Q: What does r2SCAN+rVV10 give for a Pca2_1 Hf<sub>0.5</sub>Zr<sub>0.5</sub>O<sub>2</sub> (100) slab in vacuum (6 cation layers) (P ∥ c, alternating Hf/Zr planes, 1×2 supercell, unpassivated, 2 Dy_Hf + 1 V_O per 51 Å² cell, dopants in the subsurface cation layer of the face with the lower pre-doping vacuum level) (remark: this method missed its lab check; the doped film is only metastable; the doped film is only metastable with the dopants in the middle; includes a rearrangement of a face with the dopants in the middle)?
A: The segregation energy from the film's middle (negative if favorable) is -0.067 eV per Dy.